Calculated properties

Within HSE06 ΔSCF on r2SCAN geometries, Rh in an interstitial position in beta-Si$_3$N$_4$ (charge -3, atom: Rh with 4 Si at 2.32 to 2.46 Å and 7 N at 2.60 to 2.94 Å, part of the defect) (remark: such values missed their lab check, which had only other elements; metastable, as the same atoms form a lower defect) is found to have a Rh 3d XPS chemical shift vs. interstitial Rh (q = -1) of 0.66 eV.
Within HSE, Si at the B position in h-BN (at the measured lattice, charge 0, spin 1/2, about C3v symmetry, nucleus: B with 3 N at 1.43 to 1.46 Å, 2.63 Å from the atom with the most spin, mean of 6 alike) is found to have a boron-11 quadrupole coupling constant (QCC) of 3.68 MHz, a nuclear quadrupole coupling asymmetry η of 0.03, an atomic spin population (Voronoi partitioning) of 0.008 electrons and a p-projected spin magnetization within the atom's PAW sphere of 0.003 electrons.
Within r²SCAN, an O atom (bonded to 2 Ga and 1 Zn; 3.19 Å from the defect) at an O vacancy (charge +2; the missing O was bonded to 2 Ga and 1 Zn; nearest metals Ga at 1.9 Å, Ga at 2.0 Å, Zn at 2.0 Å, Zn at 3.2 Å and Ga at 3.3 Å) in amorphous Ga-Zn oxide (Ga:Zn = 2:1) (remark: such values missed their lab check; a learned potential made the glass; includes a lasting rearrangement of the glass) is found to have a ¹⁷O QCC (C_Q) of 4.94 MHz and an asymmetry parameter of the nuclear quadrupole interaction of 0.14.
the surface reaction CH$_3$CNCH$_3$* → CH$_3$CNCH$_2$* + H* over θ-CuAl$_2$(101) (Al/Cu termination) was studied in harmonic transition-state theory on rev-vdW-DF2 (remark: this method missed its lab check on barriers), where its log10 k$_{fwd}$ (s⁻¹) at 200 °C equals 2.7, its log10 k$_{fwd}$ (s⁻¹) at 300 °C equals 4.4, its log10 k$_{fwd}$ (s⁻¹) at 400 °C equals 5.5 and its log10(k$_{rev}$/s⁻¹) at 300 °C, per site at unit coverages equals 7.7.
the reaction Mo(PF3)3* → Mo(PF3)2* + PF3* on Si-terminated hexagonal MoSi2(10-11) was studied in harmonic transition-state theory on rev-vdW-DF2 (remark: this method missed its lab check on barriers), where its log10 k$_{fwd}$ (s⁻¹) at 200 °C equals -3.4, its log10 k$_{fwd}$ (s⁻¹) at 300 °C equals -0.4, its log10 k$_{fwd}$ (s⁻¹) at 400 °C equals 1.7 and its log10(k$_{rev}$/s⁻¹) at 300 °C, per site at unit coverages equals 2.4.
The reaction P(SiH3)3(g) + Cl* → P(SiH3)2* + SiH3Cl(g) (exchange with a surface group; the two bonds swap partners) at a surface Sn atom next to Ge on chlorine-passivated germanium (001) surface with 2×1 periodicity (surface cell area 2.56 nm²) was studied in ωB97M-V//r2SCAN+rVV10 with a CCSD(T) cluster correction (remark: not checked against measurements), where its E$_a$ (relative to the adsorbed state) equals 0.73 eV, its ΔE‡ measured from the infinitely separated reactants equals 0.06 eV, its backward barrier from the adsorbed products equals 0.98 eV and its overall energy barrier including desorption (largest rise from any state to a later one) equals 0.73 eV.
Within r2SCAN on r2SCAN+rVV10 geometries, a free-standing (001) film of 6 cation layers cut from polar orthorhombic (Pca21) ZrO2 (polar axis c, 1×2 cell, with 2 × (OH⁻ added on the positive face and H⁺ added on the negative face), doped with 1 N for O and 1 F for O per 53 Å² cell, dopants in the middle layers) (remark: not checked against measurements) is found to have a N dopant solution energy vs. HF and NH$_3$ taken in and H$_2$O expelled of 1.647 eV per N.
The band of the O-H stretch of hydrogen-bonded OH bonded to Si (one mode per cell) at the reacting site before the step O-MoOCl3* + NH3 → O-MoOCl2(NH2)* + HCl (earlier: MoOCl4 binds at O-H and loses Cl as HCl) on (101) surface of α-cristobalite SiO$_2$ with 4.9 Q³ silanols/nm² (1.6 nm² supercell) was studied in GGA-PBEsol (remark: such values missed their lab check in r2SCAN+rVV10), where its vibrational frequency in the harmonic approximation equals 3431 cm-1.
the gas-phase ligand exchange AlH(CH3)2 + SiF4 → AlH(CH3)F + SiF3CH3 was studied in r2SCAN-D4//ωB97X-D3(BJ) (remark: not checked against measurements), where its Δ$_r$H(298 K) equals -67.3 kJ mol⁻¹.
Within r²SCAN, CoAl in Pm$\bar{3}$m, No. 221 (relaxed shear on the (110) plane in the [001] direction at a fixed hydrostatic pressure of −2 GPa, stress and strain measured from equilibrium at that pressure) (remark: run without spin, though a magnetic state lies lower at the highest stress) is found to have a smallest cobalt–aluminum separation at maximum stress between atoms that were neighbours at zero strain of 2.31 Å, a length of the longest original Co–Al bond at the stress maximum of 2.91 Å, a smallest cobalt–cobalt separation at maximum stress between atoms that were neighbours at zero strain of 2.79 Å, a d$_{max}$(Co–Co) at peak stress over the neighbour pairs of the undeformed lattice of 2.98 Å, a smallest aluminum–aluminum separation at maximum stress between atoms that were neighbours at zero strain of 2.79 Å and a d$_{max}$(Al–Al) at peak stress over the neighbour pairs of the undeformed lattice of 2.98 Å.
An ordered monolayer of the sulfonic acid C10H5F17O3S (R-SO3H → RSO3* + ½ H2, R = 1H,1H,2H,2H-perfluorodecyl) on bare Pt(111) (3.75 molecules per nm², 1 per cell) was studied in r2SCAN+rVV10 on rev-vdW-DF2 geometries (remark: this kind of calculation missed its lab check; such changes were mostly too negative; includes a rearrangement of the surface), where its work function difference (coated minus uncoated) equals -0.54 eV.
Within r2SCAN+rVV10, wurtzite-type BeO with zinc substituted on 25% of the cation sites (stress-free, Be$_{36}$Zn$_{12}$O$_{48}$ SQS supercell, one configuration) is found to have a volume per cation site of 15.80 Å3, a lattice constant ratio (c/a) of 1.619 and an average internal parameter u of 0.3786.
Within LAK on r2SCAN geometries, an O atom (bonded to 3 In and 1 Zn at 1.96 to 2.45 Å) in amorphous In-Ga-Zn oxide (In:Ga:Zn = 2:1:2) (defect-free, quenched sample 7) (remark: such values missed their lab check; a learned potential made the glass; the sign means little, as η is near 1) is found to have a ¹⁷O QCC (C_Q) of -1.77 MHz.
Within r²SCAN, W on Ge's site in rutile GeO2 in P42/mnm (net spin 0 μB at charge +2 and 1 μB at charge +1) (remark: such energies were too low in their lab check) is found to have an E$_{em}$^vert (e⁻ capture, initial q = +2) of 0.93 eV and a vertical photoionisation energy for hole release from charge state +2 of 1.58 eV.
A zinc divacancy in ZnSe (lowest-energy configuration for each charge state) was studied in r²SCAN (remark: not checked against measurements), where its lowest principal value of the force dipole tensor at defect charge q = -2, Fermi level at the top of the valence band (positive when it dilates the crystal) equals -11.2 eV, its middle eigenvalue of the elastic dipole tensor, charge state -2, E$_F$ at the valence band maximum (positive for lattice expansion) equals -4.3 eV and its P$_{max}$(q = -2, E$_F$ = E$_{VBM}$), largest eigenvalue of the elastic dipole tensor (positive = expansion) equals -3.2 eV.
K at the Zn position in ZnInGaO$_4$ in R3m, No. 160 (Δμ$_i$ = 0 for all elements, relative to the elemental phases) was studied in HSE (remark: not checked against measurements), where its E$_{form}$ at the VBM (q = +1) equals 3.62 eV.